Calculated properties

LAK on r²SCAN geometries run on low-density amorphous InGaZnO4 (5.53 g/cm³), O atom (bonded to 1 Ga and 3 Zn; 3.43 Å from the defect) at an O vacancy holding two H (charge +2; as one H on metal and a hydroxyl; the missing O was bonded to 1 In, 1 Ga and 1 Zn; nearest metals Zn at 1.9 Å, In at 2.1 Å, Ga at 2.7 Å, Zn at 3.4 Å and Zn at 3.4 Å) (remark: such values missed their lab check; a learned potential made the glass) finished: ¹⁷O C_Q = 1.91 MHz